With DFT-PBEsol, we obtain for monoclinic SnSi3CGe3 (Cm, monoclinic) ((001)-plane biaxial strain: +3%) a mean atomic volume of 20.5 Å3/atom.
Calculations on monoclinic Bi2Sb2Se3Te3 (Cm, monoclinic) with PBE+D3(BJ) yield a mean atomic volume of 29.2 Å3/atom.